{"compound": "C", "space_group": "No. 227", "system": "Be_C–Be_C complex, charge 0, spin 1, about C3v symmetry, nucleus: C with 3 C at 1.50 to 1.57 Å and 1 Be at 1.60 Å, 2.99 Å from the atom with the most spin, mean of 3 alike", "method": "HSE06", "isotropic HFCC for ¹³C [MHz]": 11.0, "axial component b of the carbon-13 hyperfine tensor (A∥ = a + 2b) [MHz]": 4.75, "spin-up minus spin-down electron count in the atom's Voronoi cell [electrons]": 0.070, "Ns↑ − Ns↓ in the atom's PAW sphere [electrons]": 0.005, "spin-up minus spin-down p occupation in the atom's PAW sphere [electrons]": 0.051}
{"compound": "3C-SiC", "system": "point defect Cu_Si, 3C polytype, charge -2, spin 1/2, about C1 symmetry, nucleus: C with 3 Si at 1.81 to 1.83 Å and 1 Cu at 2.02 Å, 2.02 Å from the atom with the most spin", "method": "PBEsol on HSE06 geometries", "isotropic HFCC for ¹³C [MHz]": 17.1, "axial component b of the carbon-13 hyperfine tensor (A∥ = a + 2b) [MHz]": 11.3, "spin-up minus spin-down electron count in the atom's Voronoi cell [electrons]": 0.122}